DFT results

amorphous InGaZnO4 (cooled at 270 K/ps), O atom (bonded to 2 In and 1 Zn; 2.50 Å from the defect) at an O vacancy holding one H (charge +1; as H on metal; the missing O was bonded to 2 In and 2 Ga; nearest metals Ga at 1.9 Å, In at 2.2 Å, Ga at 2.6 Å, In at 2.8 Å and In at 3.5 Å) | DFT (r2SCAN) (remark: such values missed their lab check; a learned potential made the glass) | ¹⁷O quadrupole coupling C_Q (eQV_zz/h): 4.49 MHz | quadrupolar asymmetry parameter η_Q: 0.52